Simulation summary

V_O–2F complex near the o-HfO2(100)/a-SiO2 interface, 0.7 Å into the orthorhombic HfO2 from interface 1
functional: r2SCAN
remark: one site in one model; shallow levels aren't counted; includes a wider rearrangement of the stack
lowest-energy charge state with the Fermi level at the valence-band maximum of orthorhombic HfO2: 2 e
favored charge state at E_F = E_C of orthorhombic HfO2: 0.00 e